Computed values

B$_2$O$_3$ (space group P3$_1$21) by HSE => calculated band gap 8.2 eV; vs measured: B2O3 (phase not stated): band gap = 9.0 eV